Simulation summary

Br1 Ca4 P1 S2 (P2/m, No. 10) was studied in r2SCAN, where its E(VB) − E(VB−1) equals 0.34 eV.
Cs3 Cu1 K2 Sb2 (R-3m, No. 166) was studied in r²SCAN+rVV10, where its E(VB) − E(VB−1) equals 0.00 eV.
Within r2SCAN, calcium hafnate (R-3, No. 148) is found to have an E(VB) − E(VB−1) of 0.00 eV.
Within r²SCAN+rVV10, Ag1 Ba1 I3 (C2/m, No. 12) is found to have an E(VB) − E(VB−1) of 0.22 eV.
Within r²SCAN+rVV10, Cs2 I5 Pa1 S1 (I4mm, No. 107) is found to have an E(VB) − E(VB−1) of 0.00 eV.
Within r²SCAN+rVV10, Tl3Tb2YTe6 (C2/m) is found to have an E(VB) − E(VB−1) of 0.92 eV.
Within r2SCAN, I1 In1 O6 Sr2 (C2/m, No. 12) is found to have an E(VB) − E(VB−1) of 2.02 eV.
O7 P1 V1 Zn2 (Cm, No. 8) was studied in r2SCAN, where its E(VB) − E(VB−1) equals 0.40 eV.
C12H12BiI3N2 (P-1) was studied in r²SCAN+rVV10, where its E(VB) − E(VB−1) equals 0.08 eV.
Ca2 Cl9 Cs3 Sn1 (P-3m1, No. 164) was studied in r²SCAN+rVV10, where its E(VB) − E(VB−1) equals 1.39 eV.
Within r²SCAN+rVV10, Cd3 S2 Te1 (Fdd2, No. 43) is found to have an E(VB) − E(VB−1) of 0.00 eV.
F6 Sr1 Te1 (C2/m, No. 12) was studied in r2SCAN, where its E(VB) − E(VB−1) equals 2.56 eV.
Within r²SCAN+rVV10, Cs2KTbCl6 (Fm-3m) is found to have an E(VB) − E(VB−1) of 0.00 eV.
Within r²SCAN+rVV10, Ac1 Br2 Na1 O1 (P4/nmm, No. 129) is found to have an E(VB) − E(VB−1) of 0.00 eV.
Within r2SCAN, Ac1 N3 Zn3 (P63/m, No. 176) is found to have an E(VB) − E(VB−1) of 0.85 eV.
Ag1 Cl3 Rb2 (Pnma, No. 62) was studied in r²SCAN+rVV10, where its E(VB) − E(VB−1) equals 0.00 eV.
Within r²SCAN+rVV10, C6H22Cl7N4Rh (C2/c, No. 15) is found to have an E(VB) − E(VB−1) of 0.00 eV.
Na2Y2SnS6 (C2/m) was studied in r2SCAN, where its E(VB) − E(VB−1) equals 0.01 eV.
boron trioxide (R-3c, No. 167) was studied in r²SCAN+rVV10, where its E(VB) − E(VB−1) equals 0.00 eV.
Within r2SCAN, Ac1 Cs1 O2 (P63/mmc, No. 194) is found to have an E(VB) − E(VB−1) of 0.00 eV.
Bi2 Na2 Rb3 Tl1 (P3m1, No. 156) was studied in r²SCAN+rVV10, where its E(VB) − E(VB−1) equals 0.61 eV.
Br8 In2 Rb1 Tl1 (I-4, No. 82) was studied in r²SCAN+rVV10, where its E(VB) − E(VB−1) equals 0.11 eV.
Within r²SCAN+rVV10, C16H18O6 (P-1, No. 2) is found to have an E(VB) − E(VB−1) of 0.46 eV.
Within r2SCAN, Hg1 La2 O4 (C2/m, No. 12) is found to have an E(VB) − E(VB−1) of 0.01 eV.
Within r2SCAN, Rb2Na3IO6 (C2/m) is found to have an E(VB) − E(VB−1) of 0.00 eV.
Cl6 F1 K3 Mg2 (I4/mmm, No. 139) was studied in r²SCAN+rVV10, where its E(VB) − E(VB−1) equals 0.00 eV.
Li2 Rb2 S4 Zr1 (C2/m, No. 12) was studied in r2SCAN, where its E(VB) − E(VB−1) equals 0.02 eV.
Within r2SCAN, RaWN3 (C2/m) is found to have an E(VB) − E(VB−1) of 0.28 eV.
Within r2SCAN, Zn2SnF6 (P-31m) is found to have an E(VB) − E(VB−1) of 1.83 eV.
Within r²SCAN+rVV10, (H3O)Al(H5O2)F5·2H2O (Pc) is found to have an E(VB) − E(VB−1) of 0.00 eV.
Within r²SCAN+rVV10, B1 Ca3 I3 N2 (R32, No. 155) is found to have an E(VB) − E(VB−1) of 0.00 eV.
Within r²SCAN+rVV10, Cu1 Nd2 Rb1 S3 Se1 (Cmcm, No. 63) is found to have an E(VB) − E(VB−1) of 0.12 eV.